DFT-HSE06 run on Si, Fe_i-B_Si associate, charge +1, spin 2, about Cs symmetry, nucleus: Si with 1 B at 2.17 Å, 3 Si at 2.37 to 2.47 Å and 1 Fe at 2.54 Å, 2.54 Å from the atom with the most spin, mean of 2 alike finished: N↑ − N↓ in the atom's Voronoi cell = 0.044 electrons, N_s↑ − N_s↓ in the atom's PAW sphere = 0.002 electrons, integrated p spin density inside the atomic PAW sphere = 0.018 electrons, d-orbital spin population in the atom's PAW sphere = 0.002 electrons
DD-PBE0 on HSE06 geometries run on 4H-SiC, V_Si-Cl_C associate, 4H polytype, charge +2, spin 3/2, on the hexagonal site of Si and the quasi-cubic site of C, about Cs symmetry, nucleus: Si with 4 C at 1.84 to 1.90 Å, 1.84 Å from the atom with the most spin (remark: a state with opposed spins is lower; the ground state is unsure) finished: N↑ − N↓ in the atom's Voronoi cell = 0.013 electrons